When baddeleyite-type TaNO is calculated with r2SCAN, the mean distance from Ta to its 7 nearest neighbours is 2.092 Å.